DFT results

Calculations on Ga$_8$S$_8$TeSe$_3$ [Pmm2, No. 25] with HSE06 yield a formation energy from the elements of -0.74 eV per atom. Calculations on PtGeTe [P2$_1$3, No. 198] with r2SCAN yield a formation energy from the elements of -0.48 eV per atom. Calculations on Pt$_2$Ni$_3$Rh$_3$Ag [Cm, No. 8] with PET-OMat-S (machine-learned potential) yield a formation energy from the elements of 0.08 eV per atom. With LDA, we obtain for Ag$_4$Sr$_2$Te$_3$S [Amm2, No. 38] (remark: doubtful: it includes the strain energy of another functional's geometry) a formation energy from the elements of -0.70 eV per atom. With rMS-RPBEl, we obtain for YPd5Sn [P4/mmm] (remark: doubtful: it includes the strain energy of another functional's geometry) a formation energy from the elements of -0.71 eV per atom. With r2SCAN, we obtain for Ni$_2$Ru$_4$Sc$_5$Hf [I4/mmm, No. 139] a formation energy from the elements of -0.66 eV per atom. With PBEsol, we obtain for Sr2IrN2 [I4/mmm] a formation energy from the elements of -0.62 eV per atom. Calculations on Co8CuIrAl10 [P2/m] with PBEsol yield a formation energy from the elements of -0.61 eV per atom. With PBEsol, we obtain for Sn$_3$Pb$_3$Se$_2$Te$_4$ [C2/m, No. 12] a formation energy from the elements of -0.37 eV per atom. Calculations on Mn$_2$YbGe$_2$ [I4/mmm, No. 139] with mBEEF (remark: doubtful: it includes the strain energy of another functional's geometry) yield a formation energy from the elements of -0.41 eV per atom. With r2SCAN, we obtain for Ga$_5$FeRu$_4$ [P4/mmm, No. 123] (remark: doubtful: it includes the strain energy of another functional's geometry) a formation energy from the elements of -0.26 eV per atom. With PET-OMat-S (machine-learned potential), we obtain for Sc3Zr3MnSb2 [P-62m] a formation energy from the elements of -0.54 eV per atom.